DFT results

At the r2SCAN level, Mg₆AlIn [No. 123] shows a ΔEf of -0.05 eV per atom.

According to PBEsol, PbCaS₂ [No. 166] has a ΔEf of -1.37 eV per atom.

At the PET-OMAD-S (machine-learned potential) level, TiNbMo₂ [No. 225] shows a ΔEf of -0.08 eV per atom.

At the LDA level, BaBi₂S₃O₃ [No. 8] shows a ΔEf of -1.09 eV per atom.

At the AM05 level, Mg₄CuGa [No. 97] shows a ΔEf of -0.10 eV per atom.

According to HSE06, Mg2AsSbO6 [R-3] (remark: doubtful: it includes the strain energy of another functional's geometry) has a ΔEf of -1.79 eV per atom.

According to HSE06, Y₂AgGa [No. 38] has a ΔEf of -0.51 eV per atom.

According to PET-OMAD-S (machine-learned potential), ZnLi₃ [No. 221] has a ΔEf of -0.07 eV per atom.

At the OFR2 level, ScHf3Ti2 [Amm2] shows a ΔEf of 0.03 eV per atom.

At the PBEsol level, K₂HSI [No. 11] shows a ΔEf of -1.13 eV per atom.

At the r2SCAN level, Ba₂RuRhSn₂ [No. 115] shows a ΔEf of -0.52 eV per atom.

According to HSE06+D3(BJ), CdNSe2S [P-1] has a ΔEf of 0.18 eV per atom.

At the PBEsol level, Pt₄SiGe₃ [No. 6] shows a ΔEf of -0.56 eV per atom.

At the PET-MAD-S 1.6 (machine-learned potential) level, Cd₂ZnSSe₂ [No. 156] shows a ΔEf of -0.80 eV per atom.

At the r2SCAN level, thortveitite-type In₂Si₂O₇ shows a ΔEf of -2.54 eV per atom.

At the r2SCAN level, ScAlN₂ [No. 38] shows a ΔEf of -1.67 eV per atom.

At the HSE06 level, CsNbTeO₆ [No. 149] (remark: doubtful: it includes the strain energy of another functional's geometry) shows a ΔEf of -1.91 eV per atom.

According to revTPSS, PdZn₂ [No. 164] (remark: doubtful: it includes the strain energy of another functional's geometry) has a ΔEf of -0.28 eV per atom.

At the HSE06 level, LaSn₂ [No. 141] shows a ΔEf of -0.62 eV per atom.

At the PBEsol level, Pb₅SSe₃Te [No. 160] shows a ΔEf of -0.50 eV per atom.

At the HSE06 level, W₂Mo₂SSe₇ [No. 156] (remark: doubtful: it includes the strain energy of another functional's geometry) shows a ΔEf of -0.70 eV per atom.

At the PBEsol level, Cd3SbBrCl2 [Pm] shows a ΔEf of -0.64 eV per atom.

According to PET-OMAD-S (machine-learned potential), Ta₅W₃ [No. 123] has a ΔEf of -0.08 eV per atom.

According to HSE06, AuFeI₄ [No. 82] (remark: not the ground state; doubtful: it includes the strain energy of another functional's geometry) has a ΔEf of -0.40 eV per atom.